Calculated properties

Compound & Space group & Functional & Average volume per atom [Å^3/atom] \\
\hline
orthorhombic NiCoNb & Cmcm & HISS & 12.5 \\